First-principles data

[PBEsol] (100)-oriented tetragonal AlGa4Sb5 surface (I-4m2), t_film = 8.7 Å: ionization potential (IP) = 4.61 eV
[r²SCAN] monoclinic Sr4P2ClBr (P2/m): average volume per atom = 31.1 Å³/atom
[vdW-DF-cx] wurtzite-derived TiZnN2, In at the Ti position (InTi), substitution level 1/8 (remark: doubtful: it includes the strain energy of another functional's geometry): substitutional energy = 5.79 eV
[r²SCAN] rhombohedral InNi8Sc3 (R3m): D(E) averaged from about 0.4 eV below to about 0.4 eV above EF = 0.792 states/eV per atom
[HSE06] tetragonal AcOCl (P4/nmm), neutral Cl vacancy defect (VCl), 24-atom simulation cell: calculated largest energy gap near the Fermi level = 3.830 eV, calculated ε(lowest unoccupied) − ε(highest occupied) = 1.006 eV, net μ_spin per cell = 1 Bohr magnetons, max. atomic spin moment ms = 0.026 Bohr magnetons
[SOGGA] (0001)-oriented rhombohedral Co9Nb2Ta surface (R-3m), t_film = 6.2 Å: magnetic moment per atom = 0.57 μB/atom
[LDA] tetragonal In6Co (P4/mmm): D(E) averaged from about 0.4 eV below to about 0.4 eV above EF = 0.624 states/eV per atom
[PBEsol] ScZrRuFe (F-43m), (110) surface, 6.7 Å film: mean NN distance = 2.673 angstrom, separation of the film's two opposite outermost atomic planes = 4.694 angstrom, shortest interatomic contact = 2.625 angstrom